[r²SCAN+rVV10] free-standing brookite TiO2(010) slab with 4 cation layers, orientation given in the axes of a 9.2 × 5.4 × 5.1 Å cell, both faces clean (remark: not checked against measurements): distance between cation planes 1 and 2, counting inward from the surface (average of top and bottom faces) = 2.691 angstrom, distance between cation planes 2 and 3, counting inward from the surface (average of top and bottom faces) = 2.724 angstrom